Ga4Na (I4/mmm); rev-vdW-DF2 (remark: doubtful: it includes the strain energy of another functional's geometry); formation energy from the elements: -0.14 eV/atom